First-principles data

Tl2AgRhCl6 (space group Fm-3m)
functional: PET-OMAD-S (machine-learned potential)
energy of formation: -0.75 eV per atom

Hf4Te3Se5 (space group Pm, monoclinic)
functional: SevenNet-l3i5 (machine-learned potential)
energy of formation: -1.08 eV per atom

TiW2NiSi4 (space group Pm, monoclinic)
functional: SevenNet-l3i5 (machine-learned potential)
energy of formation: -0.32 eV per atom

Li2AlH5 (space group P4/mmm)
functional: r2SCAN meta-GGA
energy of formation: -0.14 eV per atom

In8AlGaAs10 (space group Cm, monoclinic)
functional: DFT-LDA
remark: doubtful: it includes the strain energy of another functional's geometry
energy of formation: -0.24 eV per atom

PtNi8CuSn2 (space group P3m1, trigonal)
functional: HSE06 hybrid DFT
remark: doubtful: it includes the strain energy of another functional's geometry
energy of formation: 0.00 eV per atom

AgCu7 (space group Fm-3m, cubic)
functional: OFR2
energy of formation: 0.06 eV per atom

FePt2Ga (space group P4/mmm, tetragonal)
functional: DFT (PBEsol)
energy of formation: -0.37 eV per atom